With r2SCAN+rVV10, we obtain for C16H13ClO3S in P-1, #2 an average electron effective mass of 10.00 m₀.
Calculations on Bi2CdHfO6 in R3 with r2SCAN yield an average electron effective mass of 0.84 m₀.
With r2SCAN+rVV10, we obtain for C16H19NO2 in P21 an average electron effective mass of 4.50 m₀.
With r2SCAN+rVV10, we obtain for C3H3NO2S2 in P21/c an average electron effective mass of 8.20 m₀.
With r2SCAN+rVV10, we obtain for Rb2Cr2TiSe6 in C2/m, #12 an average electron effective mass of 2.40 m₀.
Calculations on In2Ta3Cl9 in C2/m, #12 with r2SCAN+rVV10 yield an average electron effective mass of 4.10 m₀.
With r2SCAN, we obtain for La4Cu4O4Se3S in P4mm, #99 an average electron effective mass of 0.62 m₀.
With r2SCAN, we obtain for Ca10V6O25 in P-6, #174 an average electron effective mass of 26.00 m₀.
With r2SCAN, we obtain for spinel silicon nitride an average electron effective mass of 0.40 m₀. In experiments on Si3N4 (amorphous), the electron mass is 0.5 m_e (film, approximate value).
Calculations on ErBi2O4Cl in P4/mmm with r2SCAN yield an average electron effective mass of 0.29 m₀.
With r2SCAN+rVV10, we obtain for Cs2PbYbCl6 in Fm-3m, #225 an average electron effective mass of 0.56 m₀.
Calculations on Tl2Ag2HfTe4 in C2/m, #12 with r2SCAN+rVV10 yield an average electron effective mass of 0.35 m₀.
Calculations on potassium ruthenate in Pnma, #62 with r2SCAN yield an average electron effective mass of 42.00 m₀.
With r2SCAN, we obtain for Cs2Tl3F5 in C2/m, #12 an average electron effective mass of 0.62 m₀.
With r2SCAN+rVV10, we obtain for K8HBr3Cl4 in R-3m, #166 an average electron effective mass of 0.68 m₀.
With r2SCAN, we obtain for Rb3RuOF5 in I4mm, #107 an average electron effective mass of 25.00 m₀.